Calculated properties

Pb<sub>3</sub>S<sub>2</sub>BrCl (space group Cm) | DFT (r2SCAN) | Br–neighbour distance averaged over the 4 closest atoms: 3.190 Å | Cl–neighbour distance averaged over the 4 closest atoms: 3.091 Å